Simulation summary

hexagonal Sc6PtS2 [No. 189] was studied in DFT-LDA, where its density of states within about 0.4 eV of the Fermi energy equals 1.055 states/eV per atom. N substituting for O (next to 1 Fe) in Sr2FeO3Cl [P4/nmm] (16.7% N) was studied in r2SCAN meta-GGA, where its cell parameter a equals 3.933 Å, its c equals 14.36 Å, its d_avg (doped site to nearest atom) equals 1.743 Å and its relative change in volume per atom equals -0.164 %. Within HISS, a (101)-oriented tetragonal BaCaPb surface [No. 129] (4.4 Å thin film) is found to have an E_vac − E_VBM of 2.55 eV. Within r2SCAN meta-GGA, orthorhombic HfGeO4 [No. 18] is found to have a harmonic average of the effective mass of holes over crystal directions of 1.581 m₀. Within vdW-DF, orthorhombic Li2RuSnO6 [No. 34] (remark: doubtful: it includes the strain energy of another functional's geometry) is found to have an enthalpy of formation of -1.52 eV per atom. Within PBEsol+DMFT, Ga substituting for Tl in AgCuTl2Cl6 [I4/mmm] (1 in 8) is found to have a maximum dynamically screened moment of a d shell in the paramagnetic state of 0.010 μB and a maximum instantaneous local moment of a d shell of 0.322 μB. Within r2SCAN meta-GGA, monoclinic SrMg4O5 [No. 12] is found to have a mean bond length at the Mg site for 5-fold coordination of 2.110 Å. A neutral Co vacancy (V_Co) in rhombohedral Ru2CoNi2Al3 [No. 160] (32-atom host supercell) was studied in HSE03, where its density of states within about 0.4 eV of the Fermi energy equals 0.295 states/eV per atom, its spin polarisation of the electronic states near the Fermi level equals -24.70 %, its net magnetic moment of the simulation cell (spin only) equals 10.39 μB and its maximum local spin moment equals 2.408 μB. Within MACE-MPA-0 (machine-learned potential), the (110) surface of Pt5Pd3 [P4/mmm] (7.8 Å film) is found to have a surface energy of 1.92 J/m². Within HISS, the (110) surface of HfNbMn2 [Fm-3m] (4.3 Å film) is found to have a magnetization M of 0.93 μB/atom. a (10-10)-oriented hexagonal La3Rh2AgIn3 surface [No. 189] (13.1 Å thin film) was studied in r2SCAN+rVV10, where its density of states within about 0.2 eV of the Fermi energy equals 0.606 states/eV per atom. triclinic Bi2Te3SeCl8 [No. 1] was studied in PET-OMat-S (machine-learned potential) (remark: doubtful: it includes the strain energy of another functional's geometry), where its mixing enthalpy with respect to P-1 BiTe2Cl4 and P-1 BiSe2Cl4 equals -4.989 meV atom⁻¹. Sr4SeTe3 [Cmmm] was studied in r2SCAN meta-GGA, where its enthalpy of formation equals -2.11 eV per atom. a (11-20)-oriented rhombohedral BaPdZn2 surface [No. 160] (8.8 Å thin film) was studied in DFT (PBEsol), where its density of states within about 0.2 eV of the Fermi energy equals 0.606 states/eV per atom. Within HISS, rhombohedral Y5Zr3N8 [No. 166] is found to have a density of states within about 0.4 eV of the Fermi energy of 0.179 states/eV per atom. Within r2SCAN meta-GGA, a (101)-oriented tetragonal CaHf4Zn5 surface [No. 123] (13.0 Å thin film) is found to have a workfunction of 3.80 eV.